Simulation summary

compound & space group & case & theory & remark & result & measured \\
\hline
BeCsAs & P4/nmm, tetragonal & - & GGA-PBEsol & doubtful & average electronic part of the relative permittivity 9.505; orientationally averaged refractive index in the long-wavelength limit 3.083 & - \\
CsBiSe2 & R3m & - & GGA-PBEsol & doubtful & average electronic part of the relative permittivity 9.271; orientationally averaged refractive index in the long-wavelength limit 3.045 & - \\
potassium cyanide & Pmmn, orthorhombic & strained +2.25% in shear between [001] and [100] & DFT-LDA & - & average electronic part of the relative permittivity 2.112; orientationally averaged refractive index in the long-wavelength limit 1.453 & unstrained KCN (cubic, Fm-3m): refractive index = 1.41 (at 589 nm) \\
Sn$_{3}$CdZnO$_{8}$ & Cm, monoclinic & - & r²SCAN & - & average electronic part of the relative permittivity 3.950; orientationally averaged refractive index in the long-wavelength limit 1.987 & - \\
Ag$_{3}$ScAs$_{2}$O$_{8}$ & C2/m, monoclinic & under uniaxial strain of +1% in the [010] direction & r²SCAN & - & average electronic part of the relative permittivity 4.076; orientationally averaged refractive index in the long-wavelength limit 2.019 & - \\
Al$_{3}$As$_{2}$Sb & Cmc2$_{1}$, orthorhombic & - & GGA-PBEsol & doubtful & average electronic part of the relative permittivity 10.47; orientation-averaged phonon thermal conductivity at 300 K 24.45 W/(m K); average κ$_{L}$ at 300 K (isotopically pure) 24.69 W/(m K); orientationally averaged refractive index in the long-wavelength limit 3.236 & - \\
AsPO$_{4}$ & Cmcm, orthorhombic & - & GGA-PBEsol & - & average electronic part of the relative permittivity 3.745; orientationally averaged refractive index in the long-wavelength limit 1.935 & - \\
CdKSbBrCl$_{5}$ & P1, triclinic & - & r²SCAN & - & average electronic part of the relative permittivity 3.179; orientationally averaged refractive index in the long-wavelength limit 1.783 & - \\
LiNa$_{2}$N$_{9}$ & C2/m, monoclinic & - & GGA-PBEsol & - & average electronic part of the relative permittivity 2.484; orientationally averaged refractive index in the long-wavelength limit 1.576 & - \\
calcium tungstate & P2/c, monoclinic & - & GAM & - & average electronic part of the relative permittivity 4.062; orientationally averaged refractive index in the long-wavelength limit 2.015 & CaWO4 (I41/a): electronic permittivity = 3.4 (in the basal plane); CaWO4 (scheelite, I41/a): refractive index = 1.92 (at 589 nm, mean index) \\
ZnBaOPo & P6$_{3}$mc, hexagonal & - & GGA-PBEsol & doubtful: two programs disagree under PBEsol & average electronic part of the relative permittivity 7.692; orientationally averaged refractive index in the long-wavelength limit 2.773 & - \\
Na2HgTe2 & I4/mmm & - & r²SCAN & - & average electronic part of the relative permittivity 4.646; orientationally averaged refractive index in the long-wavelength limit 2.155 & - \\
Li3H2At & I4/mmm & - & GGA-PBEsol & - & average electronic part of the relative permittivity 5.271; orientationally averaged refractive index in the long-wavelength limit 2.296; birefringence n$_{∥}$ − n$_{⊥}$ relative to the optic axis 0.052 & - \\
RbSrCaO6I & R3 & - & HLE16 & - & average electronic part of the relative permittivity 2.759; orientationally averaged refractive index in the long-wavelength limit 1.661; birefringence n$_{∥}$ − n$_{⊥}$ relative to the optic axis 0.043 & - \\
AgLi$_{2}$PSe$_{2}$S$_{2}$ & Fmm2, orthorhombic & - & r²SCAN & - & average electronic part of the relative permittivity 5.360; orientationally averaged refractive index in the long-wavelength limit 2.315 & - \\
Zn$_{2}$CdSSe$_{2}$ & Cm, monoclinic & - & r²SCAN & - & average electronic part of the relative permittivity 6.161; orientationally averaged refractive index in the long-wavelength limit 2.482 & - \\